DFT results

According to r²SCAN, BaZnO₂ [P3₁21] (-3% [11̄00] uniaxial strain, lateral dimensions fixed) has a calculated band gap of 2.90 eV.

At the r²SCAN level, NaS [Cmce] shows a calculated band gap of 2.17 eV.

Measurements on CdGeP2 (I-42d) find a formation enthalpy of -97.2 kJ/mol. According to LDA, chalcopyrite CdGeP₂ [I4̄2d] has a formation energy of -0.10 eV/atom.

At the PET-OMat-S (machine-learned potential) level, TiV₂C [Cmcm] shows a volume of 11.6 Å³/atom.

At the r²SCAN level, Ag₃SbSe₃ [R3c] (at the lattice parameters of Ag₃SbS₃) shows a calculated smallest direct gap of 0.870 eV.

At the DSH level, Sn₂SSe [Pmn2₁] shows a calculated band gap of 0.97 eV.

According to r²SCAN, Be2AsN3 [Cmc21] (remark: without LO-TO splitting) has a highest zone-center phonon frequency of 848 cm-1.

At the r²SCAN level, C15 ZrCo₂ (under uniaxial strain of -0.8% in the [001] direction) shows a density of states within about 0.2 eV of the Fermi level of 1.205 states/eV per atom, a Drude plasma energy (mean over directions) of 3.886 eV, a Drude plasma energy (in the basal plane) of 3.885 eV, a Drude plasma energy (along c) of 3.889 eV, a resistivity times mean free path, ρλ (mean over directions) of 8.448 10⁻¹⁶ Ω m² and a resistivity times mean free path, ρλ (in the basal plane) of 8.438 10⁻¹⁶ Ω m².

According to MACE-MPA-0 (machine-learned potential), YNbSe₄ [C2/c] has a lowest optical phonon at the zone centre (negative if imaginary) of -26.55 cm⁻¹.

At the PBEsol level, PtCu [Pmma] shows a volume of 13.2 Å³/atom.

Experimentally, unstrained MgSe (phase not stated) has a refractive index of 2.42 (at 589 nm). Experimentally, unstrained MgSe (rock-salt, Fm-3m) has an electronic permittivity of 5.95. According to LDA, MgSe [R3m] (under uniaxial strain of +3% in the [11̄00] direction) has a mean electronic relative permittivity of 4.782 and a long-wavelength refractive index (mean over directions) of 2.187.

At the r²SCAN level, Ir₄Sb₄TeSe₃ [R3] (remark: without LO-TO splitting) shows a highest zone-center phonon frequency of 230 cm-1.

At the r²SCAN level, Ta₃Zr₃CN₂ [P3m1] shows a density of 10.61 g/cm³, a mean distance to the nearest neighbour of 2.224 Å, a lattice constant a of 3.181 Å, a lattice constant c of 15.30 Å and a mean distance from the Zr site to its 3 nearest neighbours of 2.286 Å.

According to SCAN, Al₅As₃Sb₂ [Imm2] (+1% (001) biaxial strain) has an energy relative to the unstrained cell of 1.590 meV/atom and a mean in-plane stress, positive in tension of 1.019 GPa.

At the PBEsol level, HfPt₂B₂ [I4/mmm] shows a calculated band gap of 0.00 eV.

Experimentally, unstrained ZnS (2H, P63mc) has a band gap of 3.91 eV (2 K, gap at Gamma). At the DD-RSH-CAM level, wurtzite ZnS ([0001]–[11̄00] shear strain: +0.75%) shows a calculated smallest direct gap of 4.144 eV.

According to rVV10, InGeS₃ [P3̄1m] has an elastic Debye temperature of 288.5 K.

At the mBEEF level, In₄AsSb₃ [P3m1] shows a volume of 33.5 Å³/atom.

According to r²SCAN, Ca₂Si₃O₈ [C2/m] has a volume of 10.4 Å³/atom.

According to HSE06, Na₂TlInBr₄ [P2/m] (under uniaxial strain of +1.5% in the [100] direction) has a volume of 32.5 Å³/atom.

At the PET-OMat-S (machine-learned potential) level, B₂CO [I4̄2d] (P = 5 GPa) shows a volume of 6.4 Å³/atom.

According to r²SCAN, Sc₆Co₄NiPd [I4/mmm] has a volume of 16.0 Å³/atom.

According to PBEsol, SrMg₂PtCd [I4mm] (remark: without LO-TO splitting) has a highest zone-center phonon frequency of 274 cm-1.

According to r2SCAN+D3(BJ), Sn₄S₅ [I4/m] (under biaxial strain of +2.4% in the (110) plane, other dimensions fixed) has a density of states within about 0.2 eV of the Fermi level of 0.412 states/eV per atom, an energy relative to the unstrained cell of 10.35 meV/atom and a mean in-plane stress, positive in tension of 2.666 GPa.